Calculated properties

| compound | space group | theory | lowest zone-center optical phonon frequency (negative if imaginary) [1/cm] |
|---|---|---|---|
| orthorhombic MoWSi<sub>4</sub> | Cmme | PET-OMat-S (machine-learned potential) | 124.3 |